Computed values

Rb13Fe17O32 [P1]
functional: r2SCAN+U
calculated band-gap energy: 1.59 eV

PbAu2O3(O2) [P-1]
functional: r2SCAN+rVV10
average volume per atom: 14.0 Å³ per atom

Ta₃Mn₃C [P4/mmm]
functional: r²SCAN
elastic shear modulus: 81 GPa
Young modulus: 206 GPa

TiSbCO5 [C2/m]
functional: r2SCAN+U+rVV10
enthalpy of formation: -2.02 eV/atom

CdZnB₂As₄(112) surface [I4̄2m]
functional: r2SCAN+rVV10
surface energy per unit area: 0.77 J/m2

Mo₂B₂O₉ [Pm]
functional: r²SCAN
D_calc: 3.59 g/cm³
energy above the convex hull of competing phases: 28 meV atom⁻¹
cohesive energy Ec: 6.01 eV/atom

La₃Au₄ [R3̄]
functional: r²SCAN
enthalpy of formation: -0.90 eV/atom

antifluorite Ir₂P
functional: r²SCAN
D_calc: 16.16 g/cm³
energy above the convex hull of competing phases: -61 meV atom⁻¹
cohesive energy Ec: 6.35 eV/atom
electronic DOS g(EF): 0.25 per eV per atom
experimental value: density 16.163 g/cm³ (x-ray)

Fe3Ni [P4/mmm], (211) surface
functional: r²SCAN
surface energy per unit area: 2.54 J/m2

Ca₂TaVO₆ [P2₁/c]
functional: r²SCAN
D_calc: 5.83 g/cm³
energy above the convex hull of competing phases: -29 meV atom⁻¹
cohesive energy Ec: 6.59 eV/atom

YFeO2(AsO4) [P21/m]
functional: r2SCAN+U+rVV10
calculated direct band gap: 1.66 eV

MnFeSe2I [P21/m]
functional: r2SCAN+rVV10
enthalpy of formation: -0.55 eV/atom

HgZnS₂ [I4̄2d]
functional: HSE06
calculated band-gap energy: 1.66 eV

MnRhZrO₅ [P2₁/c]
functional: r2SCAN+U
average volume per atom: 11.0 Å³ per atom

HgInSbTe [Cmmm], (110) surface
functional: r2SCAN+rVV10
ionisation energy: 4.90 eV

MnAl₃N₄(101) surface [P4̄m2]
functional: r²SCAN
surface energy per unit area: 2.10 J/m2